Simulation summary

| compound | symmetry | system | experimental value | method | result |
|---|---|---|---|---|---|
| GaAl3Sb4 | P-43m | - | - | derived from HSE06, and from the study of doping limits (r²SCAN+rVV10, against HSE06's band edges) | energy span from the hole-doping limit to the electron-doping limit 2.07 eV |
| tetragonal TiNbReHg | #129 | - | - | r2SCAN | theoretical density 12.48 g/cc; ΔE vs. competing phases 55 meV per atom; E_coh per atom 5.00 eV per atom; DOS at EF 0.62 per eV per atom |
| rhombohedral Ta4Se9 | #160 | - | - | r²SCAN+rVV10 | theoretical density 7.03 g/cc; ΔE vs. competing phases 129 meV per atom; E_coh per atom 5.19 eV per atom; DOS at EF 0.60 per eV per atom |
| tetragonal yttrium dialuminide | #141 | - | YAl2 (Fd-3m): formation enthalpy -151 kJ/mol, or -0.523 eV/atom (298 K) | r2SCAN | formation energy from the elements -0.5 eV per atom |
| triclinic Ca4MgSn5F30(-211) surface | #2 | against: CdTe | - | r²SCAN+rVV10 | E_vac − E_VBM (semilocal DFT) 10.28 eV; E_vac − E_CBM (semilocal DFT) 4.13 eV |
| tetragonal Li8PbCd4Sn3Te16 | #115 | - | - | r²SCAN+rVV10 | elastic shear modulus 11 GPa; modulus of elasticity in tension 29 GPa |
| cubic Si6P2S9 | #215 | - | - | HSE06 | formation energy from the elements -0.6 eV per atom |
| tetragonal MgZrSb | #129 | - | - | r²SCAN+rVV10 | theoretical density 5.70 g/cc; ΔE vs. competing phases -31 meV per atom; E_coh per atom 4.17 eV per atom; DOS at EF 0.23 per eV per atom |